Formula; Space group; System; Functional; Remark; Top optical phonon [cm⁻¹]
orthorhombic MgLiVO4 (magnesium lithium vanadium oxide); No. 63; under 10 GPa pressure; PET-OMAD-S+D3(BJ) (machine-learned potential); without LO-TO splitting; 947